Calculated properties

compound  space group  case  method  remark  net magnetic moment μ [μ_B/atom]
tetragonal Ag$_{2}$MnSiS$_{4}$  I$\bar{4}$2m  spin spiral, turn angle 120°  LDA+U  -  0.0
Au6Mn5  Immm  at 4 GPa  PBEsol  -  0.4
tetragonal CoPt$_{4}$  I4/mmm  under biaxial strain of +1.6% in the (001) plane  LDA  -  0.5
rhombohedral Y$_{3}$VO$_{6}$  R3  -  MS1  -  0.2
monoclinic Au$_{2}$Ni$_{2}$TeO$_{6}$  C2/m  in the Ag$_{2}$Ni$_{2}$TeO$_{6}$ lattice  PBEsol  -  0.3
rhombohedral HoOF  R$\bar{3}$m  -  r2SCAN  -  1.3
tetragonal Cs$_{2}$NaMnClF$_{5}$  I4mm  -  HSE06  -  0.4
monoclinic MnCo$_{2}$Fe$_{8}$  C2/m  -  r2SCAN  -  2.4
monoclinic FePd$_{4}$Ni$_{4}$  C2/m  under biaxial strain of +1% in the (100) plane  HSE06  doubtful: the cells may be in different spin or electronic states, so their differences needn't come from the stated change  0.9
monoclinic CsCrP$_{2}$S$_{7}$  C2  -  LDA  -  0.3
orthorhombic MnFeCo$_{20}$Cu$_{2}$  Amm2  -  HSE06  -  1.8
trigonal LaMnSbO$_{6}$  P312  under biaxial strain of +1% in the (0001) plane  PBEsol+U  -  0.3